Computed values

| Crystal | Case | Method | Remark | Isotropic component of the ⁹¹Zr hyperfine tensor [MHz] |
|---|---|---|---|---|
| baddeleyite (zirconia) | V<sub>Zr</sub>–V<sub>O</sub> pair, charge -3, spin 1/2, on the O site with 3 Zr at a mean 2.09 Å, about C1 symmetry, nucleus: Zr with 6 O at 2.04 to 2.26 Å, with the most spin | r²SCAN on HSE06 geometries | hardly checked against measurements for such a metal; much of the isotropic part may be the PAW potential's error; the isotropic part is numerically unsure by about 3 MHz; the orbital term is left out, and may be large; the isotropic part lacks core polarization; in a test radical the isotropic part was over 25% off the all-electron value | -97.5 |